DFT results

crystal	symmetry	system	functional	non-dissociative H₂ adsorption energy for structures optimised and evaluated with a machine-learning interatomic potential [eV]
Cu₃Pt₂Mn₂	#12	(311̄) surface plane	PET-MAD	-0.82
Ga₄Co₅Ge	#166	(112̄0) surface plane	PET-MAD	-0.34
MnBaO₂	#152	(011̄2) surface plane	PET-MAD	-0.60
CoNi2Bi2S2	I212121	(101) surface	PET-MAD	-0.42
IrN₆F	#62	(100) surface plane	PET-MAD	-0.07
Cd₂Ti₂B₃	#164	(101̄0) surface plane	PET-MAD	-0.60
PdLa₄O₇	#12	(100) surface plane	PET-MAD	-0.15